Simulation summary

Compound  System  Functional  Result
IrAl (CsCl prototype), Σ3 (112)[11̄0] symmetric tilt grain boundary, Ni on Ir site  most stable site, one solute atom per 0.88 nm²  r²SCAN  d_min(Ni-Al) at the Ni solute 2.41 angstrom; d_min(Ni-Ir) at the Ni solute 2.75 angstrom; Bader charge of solute Ni -1.02 e; μ_Hirshfeld(Ni solute) 0.00 μ_B; V_Vor(Ni solute) 13.2 Å3
Ni substituting for Al at the Σ3 (112)[1-10] symmetric tilt grain boundary in CsCl-type RhAl  most stable site, one solute atom per 0.87 nm²  r²SCAN  d_min(Ni-Al) at the Ni solute 2.37 angstrom; d_min(Ni-Rh) at the Ni solute 2.60 angstrom; Bader charge of solute Ni -0.22 e; μ_Hirshfeld(Ni solute) 0.40 μ_B; V_Vor(Ni solute) 13.7 Å3